First-principles data

When monoclinic elemental silicon (space group C2/m) is calculated with GFN1-xTB (tight binding), the calculated maximum gap around the Fermi energy is 0.429 eV and the calculated occupied-unoccupied gap is 0.429 eV. Measurements on Si (phase not stated) find a band gap of 1.1 eV (indirect, bulk).
We ran DFT (LDA) on the (11-20) surface of IrPtAu2 (space group P-6m2) (4.1 Å film) and found that its surface energy is 2.03 J/m2.
When trigonal GeSi₂C₂Sn (space group P3m1) is calculated with PET-OMat-S (machine-learned potential), the formation energy from the elements is 0.46 eV per atom.
When neutral V_Se in hexagonal tungsten(IV) selenide (space group P6₃/mmc) (24-atom simulation cell, -3% equibiaxial strain parallel to (0001)) is calculated with PBE+D3(BJ), the calculated maximum gap around the Fermi energy is 0.630 eV and the calculated occupied-unoccupied gap is 0.630 eV. Experiment gives undoped WSe2 (layer-type, P63/mmc) a band gap of 1.2 eV.
When neutral Bi_Te (next to 3 Mn) in a sheet of MnBi₂Te₄ (+0.8% in-plane biaxial strain, 28-atom supercell) is calculated with WC (remark: doubtful), the WF is 4.32 eV.
We ran DFT-r2SCAN on a (010) surface slab of ordered Sr₀.₅Ca₀.₅H₂ (ca. 14 Å thick, in the ordered crystal's own setting, outermost H sites occupied by Br) and found that its ionization potential (IP) is 6.09 eV.
When BiSb3S3Te3 (space group Cm) is calculated with PET-MAD-S 1.6+D3(BJ) (machine-learned potential), the formation energy from the elements is -0.22 eV per atom.
When SnSi2Ge (space group P3m1) is calculated with DFT-PBE (remark: doubtful: it includes the strain energy of another functional's geometry), the enthalpy of mixing ΔH_mix from the P3m1 end members SnSi₃ and SnGe₃ is 17.85 meV/atom.
We ran DFT-r2SCAN on berndtite (tin(IV) sulfide) (space group P3̄m1) and found that its calculated E_g is 1.35 eV. Measurements on it find a band gap of 2.1 eV (n-type).
We ran DFT-PBEsol on the hexagonal TiClF (112̄0) surface (space group P6₃/mmc) (film 4.0 angstroms in thickness) (remark: doubtful: it includes the strain energy of another functional's geometry) and found that its surface energy is 0.19 J/m2.
When P_C in rhombohedral Ti₃AlC (space group R3̄m) (1 out of 7) is calculated with DFT-PBEsol, the energy of substitution is 1.52 eV.
When neutral V_Ga in rhombohedral Ga₃PO₇ (space group R3m) (supercell of 33 atoms) is calculated with DFT (LDA), the average outward relaxation of the first-neighbor shell around the defect is 0.057 Å and the largest displacement of a host atom is 0.318 Å.
We ran LAK on neutral V_N (site 2 of 4) in α-trisilicon tetranitride (28-site supercell, μ_N at the N-rich limit) (remark: doubtful: it includes the strain energy of another functional's geometry) and found that its E_form is 6.48 eV.
When trigonal Si₃Ge₂Sn (space group P3m1) is calculated with PET-OMat-S (machine-learned potential), the B_0 is 63 GPa.
When As_Se (next to 1 Hg and 3 Mg) in rhombohedral ordered Mg₀.₅Hg₀.₅Se (space group R3m) (As doping level: 7.14%) is calculated with BLYP, the calculated maximum gap around the Fermi energy is 0.342 eV and the calculated occupied-unoccupied gap is 0.000 eV.
We ran PBEsol0 on Cl substituting for F in alpha-CsHF2 (space group I4/mcm) (1 in 16) and found that its calculated maximum gap around the Fermi energy is 7.898 eV and its calculated occupied-unoccupied gap is 7.898 eV.